| Formula | System | Functional | Remark | H_rel (298 K, separated reactants as zero) [kJ/mol] |
|---|---|---|---|---|
| product adduct in the gas-phase ligand-exchange reaction of Mo(C2H5)Cl3 with Zn(C2H5)2 to give Mo(C2H5)2Cl2 and Zn(C2H5)Cl | S = 1 | r²SCAN-D4//ωB97X-D3(BJ) | not checked against measurements | -110.9 |
| the product complex of the gas-phase protolysis Hf(N(CH3)2)4 + (CH3)3CNH2 → Hf((CH3)3CNH)(N(CH3)2)3 + HN(CH3)2 | singlet | ωB97M-V//ωB97X-D3(BJ) | not checked against measurements | -70.8 |
| precursor complex in the gas-phase ligand metathesis of MoHF5 with AlH3 giving MoH2F4 and AlH2F | in the singlet electronic state | r²SCAN-D4//ωB97X-D3(BJ) | not checked against measurements | -33.6 |
| intermediate of the gas-phase oxidative addition TaHCp2 + SiH4 → TaH2(SiH3)Cp2 | multiplicity = 3, bonds present: both old and new | PBE0-D3(BJ)//ωB97X-D3(BJ) | not checked against measurements; strong spin-orbit coupling is left out | 57.8 |
| reactant complex of the gas-phase protolysis Ta((CH3)3CN)(N(CH3)2)3 + CH3CH(CH3)OH → Ta(CH3CH(CH3)O)((CH3)3CN)(N(CH3)2)2 + HN(CH3)2 | in the singlet electronic state | PBE0-D3(BJ)//ωB97X-D3(BJ) | not checked against measurements | -32.8 |
| pre-reactive complex for the protonolysis reaction Ti(CH3O)3F + CH3OH → Ti(CH3O)4 + HF in the gas phase | in the singlet electronic state | ωB97M-V//ωB97X-D3(BJ) | not checked against measurements | -40.7 |
| intermediate of the gas-phase protolysis Ru(Me-amd)2(CO)2 + HI → Ru(Me-amd)I(CO)2 + HMe-amd | singlet, whose only reacting bonds are the old Ru-N and the new H-N; HMe-amd: N,N'-dimethylacetamidine, Me-amd: N,N'-dimethylacetamidinate | r²SCAN-D4//ωB97X-D3(BJ) | not checked against measurements | -62.1 |
| the reactant complex of the gas-phase protolysis Ta(CH3O)2(CH3)Cl2 + CH3OH → Ta(CH3O)3Cl2 + CH4 | singlet | PW6B95-D3(BJ)//ωB97X-D3(BJ) | not checked against measurements | -48.4 |
| reactant-complex minimum on the gas-phase potential energy surface for the oxidative addition Mo(C6H6)(CO)2 + HCl → MoH(C6H6)Cl(CO)2 | in the singlet electronic state | PBE0-D3(BJ)//ωB97X-D3(BJ) | not checked against measurements | -59.3 |
| reactant-complex minimum on the gas-phase potential energy surface for the protolysis Al(CH3)3 + CH3C(O)OH → Al(CH3C(O)O)(CH3)2 + CH4 | in the singlet electronic state | ωB97M-V//ωB97X-D3(BJ) | not checked against measurements | -90.0 |
| silylation intermediate (RhCl(PF3)2 + SiHCl3 → Rh(SiCl3)(PF3)2 + HCl, gas phase) | on the singlet surface, with no reacting bonds present except the existing Rh–Cl and the new Rh–Si | PBE0-D3(BJ)//ωB97X-D3(BJ) | not checked against measurements | -100.4 |
| intermediate of the gas-phase ligand exchange ScCp2Cl + Al(CH3)3 → Sc(CH3)Cp2 + Al(CH3)2Cl | singlet state, old and new bonds both present | PBE0-D3(BJ)//ωB97X-D3(BJ) | not checked against measurements | -113.3 |
| precursor complex in the gas-phase ligand metathesis of HfH2F2 with BH3 giving HfH3F and BH2F | in the singlet electronic state | r²SCAN-D4//ωB97X-D3(BJ) | not checked against measurements | -233.4 |
| pre-reactive complex for the protonolysis reaction MoI4 + HCOOH → Mo(HCOO)I3 + HI in the gas phase | S = 1 | PBE0-D3(BJ)//ωB97X-D3(BJ) | not checked against measurements | -45.8 |
| reactant complex of the gas-phase reaction CoCp(CO)2 + Si(OCH3)(OSiH3)3 → Co(CH3O)(CO)2 + Si(OSiH3)3(cyclo[CHCHCHCHCH]) | singlet; second reactant: a molecular model of a methoxy group; surface modeled: silica | ωB97M-V//ωB97X-D3(BJ) | not checked against measurements | -27.0 |
| pre-reactive complex for the protonolysis reaction Sc(CH3O)2Cl + CH3OH → Sc(CH3O)3 + HCl in the gas phase | in the singlet electronic state | r²SCAN-D4//ωB97X-D3(BJ) | not checked against measurements | -107.2 |
| product complex of the gas-phase ligand exchange Co(Me-amd)2 + SiH2Cl2 → Co(Me-amd)Cl + SiH2ClN(C(CH3)(NCH3))(CH3) | quartet; Me-amd: N,N'-dimethylacetamidinate | PBE0-D3(BJ)//ωB97X-D3(BJ) | not checked against measurements | -105.2 |
| product complex of the gas-phase ligand exchange Zr(N(CH3)2)4 + AlCl3 → Zr(N(CH3)2)3Cl + Al(N(CH3)2)Cl2 | in the singlet electronic state | PBE0-D3(BJ)//ωB97X-D3(BJ) | not checked against measurements | -269.7 |
| precursor complex in the gas-phase ligand metathesis of WOF4 with SiCl(CH3)3 giving WOClF3 and SiF(CH3)3 | in the singlet electronic state | PW6B95-D3(BJ)//ωB97X-D3(BJ) | not checked against measurements | -45.4 |
| product complex of the gas-phase protolysis MoO2(acac)2 + HCl → MoO2(acac)Cl + Hacac | singlet; Hacac: acetylacetone (enol), acac: acetylacetonate | r²SCAN-D4//ωB97X-D3(BJ) | not checked against measurements | -47.7 |
| product adduct in the gas-phase ligand-exchange reaction of RhCl3 with SiH2Cl2 to give RhHCl2 and SiHCl3 | in the singlet electronic state | r²SCAN-D4//ωB97X-D3(BJ) | not checked against measurements; a ground state's spin is unsure | -214.7 |
| intermediate of the gas-phase ligand exchange Zr(N(CH3)2)4 + AlH3 → ZrH(N(CH3)2)3 + AlH2(N(CH3)2) | singlet state, old and new bonds both present | PBE0-D3(BJ)//ωB97X-D3(BJ) | not checked against measurements | -169.7 |
| the reactant complex of the gas-phase ligand exchange TiCpCl3 + AlH3 → TiHCl3 + AlH2Cp | singlet | PW6B95-D3(BJ)//ωB97X-D3(BJ) | not checked against measurements | -98.4 |
| pre-reactive complex for the protonolysis reaction HfCl2F2 + HF → HfClF3 + HCl in the gas phase | in the singlet electronic state | r²SCAN-D4//ωB97X-D3(BJ) | not checked against measurements | -38.4 |